Formula	System	Theory	Remark	Mean energy of reaction for building up this coverage from zero [eV]
initially bare Cu(100), after adsorbing 1.0 N per nm²	reaction N(g) → N(surface), 1.01 nm² cell	r2SCAN+rVV10	this method missed its lab check	-4.62
OH/H-terminated Si(100)-(2×1), one OH and one H per dimer with the OH all on one side of the row, with 0.8 OH per nm² replaced by F	reaction OH(surface) + 1/2 F2(g) → F(surface) + 1/2 O2(g) + 1/2 H2(g), 1.18 nm^2 surface supercell	RPBE//r2SCAN+rVV10	r2SCAN+rVV10 missed its lab check on metals	-0.72
hydroxylated m-HfO2 (001) surface, bridging OH density 7.6 nm⁻², following replacement of 3.8 OH nm⁻² by Br	reaction OH(surface) + 1/2 Br2(g) → Br(surface) + 1/2 O2(g) + 1/2 H2(g), 1.05 nm^2 surface supercell	RPBE//r2SCAN+rVV10	not checked against measurements	1.86